Computed values

ilmenite-type MgSnO3(11-20), 5.2 Å film
functional: DFT (LDA)
CBM depth below vacuum: 5.1 eV

C2 Nb1 Si1(10-10) (space group P6_3mc), 5.5 Å film
functional: DFT (LDA)
work function φ: 4.2 eV

W4SSe7 (space group P3m1), neutral S-on-W antisite (site 2 of 4), 36-atom cell, from the pure elements
functional: PBE+D3(BJ)
E_f: 4.7 eV

Cu1 Nd2 O4 (space group I4/mmm)
functional: DFT (r2SCAN)
formation energy from the elements: -2.8 eV per atom

TeSe (space group P4/mmm)
functional: SCAN
remark: doubtful: it includes the strain energy of another functional's geometry
formation energy from the elements: 0.1 eV per atom

Al2 Cu1(001) (space group P2/m), 13.2 Å film
functional: DFT-PBEsol
surface energy γ: 1.1 J/m²

BiTeCl (space group P63mc), sheet, 3 layers
functional: PBE+D3(BJ)
remark: doubtful
CBM depth below vacuum: 6.6 eV

Bi1 Sb1 Se1 Te2 (space group R3m), sheet, 2 layers
functional: HSE06@PBE
calculated electronic band gap: 0.7 eV

L12 MnNi3
functional: DFT (LDA)
net spin moment: 1.0 μB per atom
experiment: saturation moment per atom 1.02 μB (atomically ordered)

Al2 P1 Sb1 (space group Ima2), Ge_P (site 2 of 2), 1 in 8
functional: PET-MAD-S 1.6 (machine-learned potential)
ΔE_sub: 1.6 eV

Ge3 La2 Ni3 Pd1 Zn3 (space group P3m1)
functional: DFT (r2SCAN)
remark: doubtful: it includes the strain energy of another functional's geometry
formation energy referenced to the P6/mmm phases of La2Pd4Zn3Ge3 and La2Ni4Zn3Ge3: 10.22 meV/atom

MoPt2-type VPt2(001), 12.6 Å film
functional: DFT-PBE
average nearest-neighbor distance ⟨d_NN⟩: 2.700 Å
extent of the slab's atomic coordinates along the surface normal: 11.07 Å
shortest interatomic distance: 2.687 Å

PbSn3O4 (space group Pmm2), sheet, 2 layers
functional: r2SCAN+rVV10
remark: doubtful
ionisation energy: 5.3 eV

Li1 Rb1 S1 (space group P4/nmm), Sb_S, 1 in 8
functional: DFT (LDA)
remark: doubtful: it includes the strain energy of another functional's geometry
ΔE_sub: 3.7 eV

1T-SnSe2 (space group P-3m1), sheet, 2 layers
functional: HSEsol
CBM depth below vacuum: 5.3 eV
experiment: SnSe2 (P-3m1): electron affinity 5.18 eV (n-type)

Ge1 Si1 W1(100) (space group I4mm), 8.2 Å film
functional: DFT (LDA)
calculated electronic band gap: 0.0 eV

TiNbSi4 (space group F222), (110) surface, 6.2 Å film
functional: DFT-PBEsol
surface energy γ: 2.7 J/m²

RbAu (space group Pm-3m), (110) surface, 8.9 Å film
functional: PW91
calculated electronic band gap: 1.0 eV

Mg1 O3 Si1 (space group C2/m), Cl_O (site 3 of 3), 1 in 18
functional: DFT-PBEsol
cell parameter a: 12.57 Å
b-axis lattice constant: 2.972 Å
lattice constant c: 5.661 Å
mean dopant–nearest-neighbour distance: 2.228 Å
ΔV/V (per-atom volumes): 3.727 %

Pb3 S1 Se1 Te1 (space group P3m1), Sb_Te, 1 in 4
functional: DFT-PBE
remark: doubtful
ΔE_sub: 1.5 eV

NiAs-type NiBi (space group P63/mmc)
functional: DFT (LDA)
average DOS within approximately ±0.4 eV of the Fermi level: 0.645 states/eV per atom

Ga4 Li2 Pt1 Rh1 (space group R-3m), Sn_Ga (14-fold site), under +2% of biaxial strain in the (0001) plane ({111} on the underlying cubic axes), 1 in 16
functional: DFT (r2SCAN)
ΔE_sub: 0.3 eV

Mo4 S5 Se3 (space group P3m1), neutral Mo_Se (site 3 of 3), 36-atom cell
functional: rev-vdW-DF2
net μ_spin per cell: 1.925 Bohr magnetons
maximum local spin moment: 1.466 Bohr magnetons

Cr1 Hf1 N3 Zr1 (space group P3m1)
functional: HSE03
maximum local spin moment: 2.233 Bohr magnetons

I4 K1 Na3 (space group Pm-3m)
functional: DFT (r2SCAN)
cell parameter a: 6.642 Å

As1 O4 P1 (space group Pnma), sheet, 2 layers
functional: HSE06@PBE
calculated minimum direct band gap: 5.966 eV

2H-WS2, vanadium-for-W substitution, 1 in 8
functional: GFN1-xTB (tight binding)
calculated widest band gap in the vicinity of the Fermi level: 0.688 eV
calculated occupied-unoccupied gap: 0.000 eV
experiment: undoped WS2 (layer-type, P63/mmc): band gap 1.35 eV

HfRe2 (space group P63/mmc)
functional: DFT (r2SCAN)
cell parameter a: 5.249 Å
lattice constant c: 8.601 Å
experiment: a = 5.239, c = 8.584 Å (C14)

In1 Te1, sheet
functional: DFT (r2SCAN)
ionisation energy: 5.7 eV

chalcopyrite CuGaSe2(110), 8.0 Å film
functional: r2SCAN+D3(BJ)
calculated minimum direct band gap: 1.252 eV
experiment: bulk CuGaSe2 (I-42d): band gap 1.68 eV (bulk)

W2Mo (space group I4/mmm), (001) surface, 4.7 Å film
functional: DFT-PBEsol
average DOS within approximately ±0.2 eV of the Fermi level: 2.016 states/eV per atom

pyrite FeS2, P_S, 6.25% P
functional: PBE+U
remark: doubtful: the moment doesn't fit the electron count, so bands are partly filled on this k-mesh
net μ_spin per cell: 14.88 Bohr magnetons
maximum local spin moment: 2.240 Bohr magnetons